Computed values

[hybrid DFT (HSE06)] zinc-blende InP, H–N defect pair (H(i)–N(P)), charge 0, spin 1/2, about C3v symmetry, nucleus: P with 4 In at 2.56 to 2.59 Å, 4.92 Å from the atom with the most spin, mean of 6 alike (remark: the isotropic part lacks core polarization): A_iso(³¹P) = 6.28 MHz, b(³¹P) (A∥ = a + 2b) = 1.74 MHz
[hybrid DFT (HSE06)] zinc-blende GaP (space group F-43m), Hg on Ga's site, charge 0, spin 1/2, about Cs symmetry, nucleus: P with 3 Ga at 2.32 to 2.35 Å and 1 Hg at 2.48 Å, 4.05 Å from the atom with the most spin, mean of 2 alike (remark: probably depends on the cell's size; sensitive to the k-mesh; the isotropic part lacks core polarization): A_iso(³¹P) = 10.6 MHz, b(³¹P) (A∥ = a + 2b) = 23.5 MHz
[hybrid DFT (HSE06)] alpha-quartz GeO2 (space group P3_121, no. 152), P–Al defect pair (P(Ge)–Al(Ge)), charge +1, spin 1/2, about C1 symmetry, nucleus: P with 4 O at 1.52 to 1.55 Å, part of the defect, 4.12 Å from the atom with the most spin (remark: HSE06, which gave the structure, may spread the hole too far; the isotropic part lacks core polarization): A_iso(³¹P) = -0.57 MHz, b(³¹P) (A∥ = a + 2b) = 0.39 MHz